{"compound": "(1 0 0)-oriented RuCo4Ni2 surface", "space_group": "I4mm", "system": "5.0 Å thick", "method": "r2SCAN", "remark": "doubtful: the cells may differ in a second way, such as a distortion that only some of them made, so their differences needn't come from the stated change", "near-Fermi-level density of states (DOS, window half-width ≈ 0.2 eV) [states/eV per atom]": 0.881, "near-EF spin polarization [%]": -56.92, "maximum local spin moment [μB]": 2.099}
{"compound": "TiMo3Te8", "space_group": "Pmm2", "method": "HSE06", "near-Fermi-level density of states (DOS, window half-width ≈ 0.4 eV) [states/eV per atom]": 0.305}
{"compound": "MgTl2SnS4", "space_group": "I-42m", "system": "titanium atom occupying a tin lattice site, sublattice concentration 1/4", "method": "HSE06", "calculated largest gap near EF [eV]": 1.658, "calculated highest occupied to lowest unoccupied eigenvalue gap [eV]": 1.658}
{"compound": "ZrTi2In5", "space_group": "I4/mmm", "method": "r2SCAN", "calculated energy band gap [eV]": 0.00}
{"compound": "RbZnInAs2", "space_group": "C2/m", "method": "SG4", "remark": "doubtful: it includes the strain energy of another functional's geometry", "formation energy from the elements [eV/atom]": -0.27}
{"compound": "Pb4SnSe5", "space_group": "C2/m", "system": "neutral selenium-on-lead antisite (site 1 of 2), 30-atom supercell", "method": "HSE06", "remark": "doubtful: the k-points may have missed a band edge, or a crossing of bands", "calculated highest occupied to lowest unoccupied eigenvalue gap [eV]": 0.038}
{"compound": "AuAg4", "system": "(10-11)-oriented film, roughly 10 Å in thickness, a {733} face of the cubic parent, outermost silver substituted with indium", "method": "r2SCAN", "near-Fermi-level density of states (DOS, window half-width ≈ 0.2 eV) [states/eV per atom]": 0.316}
{"compound": "AgMnSe2", "space_group": "P-3m1", "system": "neutral manganese-on-silver antisite, supercell size: 36 atoms, reference: pure elements", "method": "PBEsol", "formation energy [eV]": 0.04}
{"compound": "Mn2Co21B6", "space_group": "Fm-3m", "system": "aluminum atom occupying a boron lattice site, sublattice concentration 1/6", "method": "r²SCAN+rVV10", "near-Fermi-level density of states (DOS, window half-width ≈ 0.4 eV) [states/eV per atom]": 0.893, "near-EF spin polarization [%]": -54.23, "total spin magnetic moment of the cell [μB]": 37.46, "maximum local spin moment [μB]": 3.555}
{"compound": "ordered GaSe0.375S0.625", "space_group": "P1", "system": "neutral sulfur vacancy (site 2 of 5), 32-atom supercell", "method": "GW (G₀W₀@r²SCAN)", "calculated largest gap near EF [eV]": 1.156, "calculated highest occupied to lowest unoccupied eigenvalue gap [eV]": 1.156}
{"compound": "ICl", "space_group": "Cm", "system": "neutral iodine-on-chlorine antisite (1-fold site), 32-atom supercell", "method": "HISS", "calculated largest gap near EF [eV]": 2.889, "calculated highest occupied to lowest unoccupied eigenvalue gap [eV]": 2.889}
{"compound": "InGeGaTe3", "space_group": "P3m1", "system": "neutral native tellurium interstitial, 24-atom supercell", "method": "HSE06", "near-Fermi-level density of states (DOS, window half-width ≈ 0.4 eV) [states/eV per atom]": 0.306}
{"compound": "Ni3Ge4", "space_group": "C2/m", "method": "r2SCAN", "near-Fermi-level density of states (DOS, window half-width ≈ 0.2 eV) [states/eV per atom]": 0.383}
{"compound": "(10-10)-oriented Mg3La3Ir2Au surface", "space_group": "P-62m", "system": "6.5 Å thick", "method": "HSE06", "near-Fermi-level density of states (DOS, window half-width ≈ 0.2 eV) [states/eV per atom]": 0.561}
{"compound": "(0 1 0)-oriented SrLaGa2 surface", "space_group": "P21/m", "system": "8.7 Å thick", "method": "HSE12s", "workfunction [eV]": 2.78}
{"compound": "TaNbC2", "space_group": "P4/nmm", "system": "Ti substituting for Nb, 1 in 8", "method": "r2SCAN", "lattice constant a [Å]": 3.158, "lattice parameter c [Å]": 8.917, "average distance from the dopant site to its 6 nearest neighbors [Å]": 2.209, "relative change in volume per atom [%]": -0.542}
{"compound": "CsCrTe2", "space_group": "R3m", "system": "neutral tellurium-on-chromium antisite, 28-atom supercell", "method": "r2SCAN", "total spin magnetic moment of the cell [μB]": 19, "maximum local spin moment [μB]": 3.433}
{"compound": "Na2ZrGe2O7", "space_group": "P-1", "system": "fluorine atom occupying an oxygen lattice site (site 4 of 7), sublattice concentration 1/14", "method": "GW (G₀W₀@r²SCAN)", "remark": "doubtful", "calculated largest gap near EF [eV]": 2.826}
{"compound": "Sn", "space_group": "Pa-3", "system": "(110) surface, 8.5 Å film", "method": "HSE06", "near-Fermi-level density of states (DOS, window half-width ≈ 0.2 eV) [states/eV per atom]": 0.447}
{"compound": "Ba2Pd6AuB", "space_group": "R-3m", "method": "r²SCAN+rVV10", "near-Fermi-level density of states (DOS, window half-width ≈ 0.4 eV) [states/eV per atom]": 0.245}
{"compound": "(0 1 0)-oriented MgSc5Se6 surface", "space_group": "C2/m", "system": "17.2 Å thick", "method": "HSE06", "calculated energy band gap [eV]": 0.00}
{"compound": "BaRhIrSn2", "space_group": "I-4m2", "system": "potassium atom occupying a barium lattice site, sublattice concentration 1/5", "method": "r2SCAN", "substitutional energy [eV]": 1.42}
{"compound": "Au7Ag6", "space_group": "R-3m", "method": "PBEsol", "near-Fermi-level density of states (DOS, window half-width ≈ 0.4 eV) [states/eV per atom]": 0.269}
{"compound": "(1 1 0)-oriented BaAu2 surface", "space_group": "I41/amd", "system": "6.3 Å thick", "method": "HSE06", "near-Fermi-level density of states (DOS, window half-width ≈ 0.2 eV) [states/eV per atom]": 0.147}
{"compound": "Mo2Te2SeS", "system": "nanosheet", "method": "sX-LDA", "remark": "doubtful", "valence band maximum below the vacuum level [eV]": 5.60}
{"compound": "(11-20)-oriented KLuO2 surface", "space_group": "R-3m", "system": "8.4 Å thick", "method": "HSE06", "valence band maximum below the vacuum level [eV]": 4.35}
{"compound": "La3ScPd12", "space_group": "P4/mmm", "system": "neutral palladium vacancy (site 3 of 5), 32-atom supercell", "method": "r2SCAN", "mean radial displacement of the defect's first coordination shell (positive outward) [Å]": 0.001, "max. displacement of host atoms [Å]": 0.044}
{"compound": "Ca2CdI6", "space_group": "C2/m", "system": "nanosheet, 1L", "method": "r²SCAN+D3(BJ)-ATM", "electron affinity (EA) [eV]": 3.61}
{"compound": "HfPt3Pd4", "space_group": "Immm", "method": "PBEsol", "formation energy from the elements [eV/atom]": -0.56}
{"compound": "(0 0 1)-oriented Fe2Ir surface", "space_group": "Cmcm", "system": "4.0 Å thick", "method": "PBEsol", "remark": "not the ground state", "magnetic moment [μB/atom]": 1.81}
{"compound": "(1 0 0)-oriented CaRuIrSi2 surface", "space_group": "I-4m2", "system": "8.2 Å thick", "method": "r2SCAN", "workfunction [eV]": 4.31}
{"compound": "Cs4AgI3", "space_group": "Cmmm", "system": "tellurium atom occupying an iodine lattice site (site 2 of 2), sublattice concentration 1/12", "method": "WC", "total spin magnetic moment of the cell [μB]": 1, "maximum local spin moment [μB]": 0.518}